Zn4BeSeTe4 in Imm2, -1.5% (001) biaxial strain by HSE06 -> theoretical bandgap 2.3 eV
Pb5Se3Te2 in Immm by r²SCAN -> a-axis lattice constant 4.466 Å, unit-cell edge length b 6.341 Å, unit-cell parameter c 22.34 Å, density ρ 8.019 g cm⁻³, average nearest-neighbor distance ⟨dNN⟩ 3.117 Å
Nb2S in P4/nmm by HSE06+D3(BJ) -> lowest optical-branch frequency at the BZ center (negative for an imaginary mode) 75.10 1/cm
Ba2BN2Br in R-3m by SG4 -> theoretical bandgap 2.3 eV
Z-phase CrTaN in P4/nmm by PET-OMat-S (machine-learned potential) -> lowest optical-branch frequency at the BZ center (negative for an imaginary mode) 102.6 1/cm
WS3 in Imma by PBEsol -> mean atomic volume 19 Å³/atom
BAl2As2Sb in Pm by PBEsol -> bulk modulus B 79 GPa
InSbSSe2 in P3m1 by HSE06+D3(BJ) -> mean atomic volume 24 Å³/atom
In2Se in P-3m1, same cell size and shape as In2Te by HSEsol+SOC -> N(E) within ~0.2 eV of EF 0.202 states/eV per atom
PtMn3C in P-4m2, same cell size and shape as Mn3PtN by PBEsol -> average nearest-neighbor distance ⟨dNN⟩ 2.060 Å, average C-site bond length (6 nearest neighbors) 1.919 Å
CuBC4N4 in P-43m, -1.5% axial strain in the [001] direction by MACE-MPA-0 (machine-learned potential) -> lowest optical-branch frequency at the BZ center (negative for an imaginary mode) 104.0 1/cm
Rb2ZnO2 in I4/mmm by SevenNet-0 (machine-learned potential) -> modulus of rigidity (Hill average) 11.49 GPa, E_Hill 29.08 GPa, c11 29.20 GPa, c12 8.74 GPa, c13 14.45 GPa, c33 70.12 GPa